According to HSE06, Cd₄SSe₃ in I4̄2m, tetragonal has a calculated least direct gap of 1.65 eV.

At the HSE06 level, CdIn₄Sb₄Se in R3m, rhombohedral shows a calculated least direct gap of 0.32 eV.

At the HSE06 level, SSeZn₂ in P4̄m2, tetragonal shows a calculated least direct gap of 2.68 eV, a density of 4.67 g/cm³ and an energy above competing phases of 11 meV/atom.

At the HSE06 level, Ba₅Cr₅O₁₄ in P3̄m1, trigonal shows a calculated least direct gap of 0.57 eV.